{"formula": "tetragonal Mg4CoCu3", "sg": "P4/mmm", "xc": "LDA", "net magnetization [Bohr magnetons per atom]": 0.09}
{"formula": "tetragonal MnRu2Sb", "sg": "P4/mmm", "xc": "AM05", "net magnetization [Bohr magnetons per atom]": 0.98}
{"formula": "Co2GaGe", "sg": "Fm-3m", "xc": "PBEsol+SOC", "net magnetization [Bohr magnetons per atom]": 0.29}
{"formula": "orthorhombic MnNiN", "sg": "P2_12_12", "case": "2:2 superlattice", "xc": "r²SCAN", "net magnetization [Bohr magnetons per atom]": 0.68}
{"formula": "tetragonal Fe2Pt3Co", "sg": "P4/mmm", "xc": "AM05", "net magnetization [Bohr magnetons per atom]": 1.49}
{"formula": "tetragonal RuCoCuGa", "sg": "P4mm", "xc": "r²SCAN", "net magnetization [Bohr magnetons per atom]": 0.55}
{"formula": "wolframite-type manganese molybdate", "xc": "SCAN", "remark": "not the ground state", "net magnetization [Bohr magnetons per atom]": 0.83}
{"formula": "tetragonal FeRuNi2Au4", "sg": "P4mm", "case": "2:2 superlattice", "xc": "PBEsol", "net magnetization [Bohr magnetons per atom]": 0.44}
{"formula": "triclinic Ag2AlFeCl6I2", "sg": "P1", "case": "2:2 superlattice", "xc": "HSE06", "net magnetization [Bohr magnetons per atom]": 0.42}
{"formula": "PtMn2Ni2", "sg": "P4/m", "case": "1 + 1 superlattice", "xc": "LDA", "net magnetization [Bohr magnetons per atom]": 1.67}
{"formula": "cubic AlCo2", "sg": "Fd-3m", "xc": "r²SCAN", "net magnetization [Bohr magnetons per atom]": 1.10}
{"formula": "B19 TiAu", "sg": "Pmma", "xc": "PBEsol", "net magnetization [Bohr magnetons per atom]": 0.25}